Calculated properties

Task: estimate the ωB97M-V/SMD//B3LYP-D4 result for the first transition state in the aqueous cleavage of the Si-O bond of SiH2(OSiH3)-OSiH3 (a cluster model of hydrogen silsesquioxane) by HF with H3O⁺ (3 further explicit waters, etchant at 1 mol/L, its parts already together, associative path; at this point: Si-F forms and 2 H transfers).
Answer: Si-O Wiberg bond order (bond to the leaving group) 0.57, intrinsic atomic orbital charge on the central Si 1.34 e, intrinsic atomic orbital charge on the leaving O -1.00 e and Si-F Wiberg bond order (forming bond) 0.24

Task: estimate the ωB97M-V/SMD//B3LYP-D4 result for the fourth transition state in the aqueous cleavage of the Si-O bond of SiF3-OSi(OH)3 (a cluster model of SiO2) by NH2O⁻ (3 further explicit waters, etchant at 1 mol/L, associative path; at this point: Si-O breaks and H transfer).
Answer: Si-O Wiberg bond order (bond to the leaving group) 0.16, intrinsic atomic orbital charge on the central Si 1.95 e and intrinsic atomic orbital charge on the leaving O -0.90 e

Task: estimate the ωB97M-V/SMD//B3LYP-D4 result for the second intermediate in the aqueous cleavage of the Si-O bond of SiF2-O in the ring SiF2O(SiH2O) (a cluster model of strained SiO2) by water (3 further explicit waters, in pure water, associative path; at this point: adduct).
Answer: Si-O Wiberg bond order (bond to the leaving group) 0.66, intrinsic atomic orbital charge on the central Si 1.96 e and intrinsic atomic orbital charge on the leaving O -1.05 e

Q: What does ωB97M-V/SMD//B3LYP-D4 give for aqueous Si(CH3)3-OH (before any attack on the bond shown by the dash)?
A: The Si-O Wiberg bond order (bond to the leaving group) is 0.73, the intrinsic atomic orbital charge on the central Si is 1.61 e, the intrinsic atomic orbital charge on the leaving O is -0.92 e, the HOMO energy is -10.185 eV and the LUMO energy (may be a diffuse state) is 0.965 eV.

Task: estimate the ωB97M-V/SMD//B3LYP-D4 result for the intermediate in the aqueous cleavage of the Si-O bond of Si(OH)2-O in the ring Si(OH)2O(Si(OH)2O) (a cluster model of strained SiO2) by F⁻ (3 further explicit waters, etchant at 1 mol/L, associative path; at this point: adduct).
Answer: Si-O Wiberg bond order (bond to the leaving group) 0.44, intrinsic atomic orbital charge on the central Si 1.91 e, intrinsic atomic orbital charge on the leaving O -1.07 e and Si-F Wiberg bond order (new bond) 0.51

Q: What does ωB97M-V/SMD//B3LYP-D4 give for the second intermediate in the aqueous cleavage of the Si-O bond of Si(OH)3-OSi(OH)F2 (a cluster model of SiO2) by acid hydrolysis with H3O⁺ (3 further explicit waters, etchant at 1 mol/L, associative path; at this point: adduct)?
A: The Si-O Wiberg bond order (bond to the leaving group) is 0.33, the intrinsic atomic orbital charge on the central Si is 1.91 e and the intrinsic atomic orbital charge on the leaving O is -0.87 e.

Task: estimate the ωB97M-V/SMD//B3LYP-D4 result for the SiF₃-OSi(OH)F₂ cluster model of SiO₂ at the second transition state of Si–O bond hydrolysis by liquid water (3 further explicit waters, in pure water, associative path; at this point: H transfer).
Answer: Si-O Wiberg bond order (bond to the leaving group) 0.65, intrinsic atomic orbital charge on the central Si 2.04 e and intrinsic atomic orbital charge on the leaving O -1.03 e

Q: What does ωB97M-V/SMD//B3LYP-D4 give for the intermediate in the aqueous cleavage of the Si-O bond of Si(OH)3-OAl(OH)2(H2O) (a cluster model of a silicate of Al) by F⁻ (3 further explicit waters, etchant at 1 mol/L, associative path; at this point: adduct)?
A: The Si-O Wiberg bond order (bond to the leaving group) is 0.43, the intrinsic atomic orbital charge on the central Si is 1.92 e, the intrinsic atomic orbital charge on the leaving O is -0.88 e and the Si-F Wiberg bond order (new bond) is 0.49.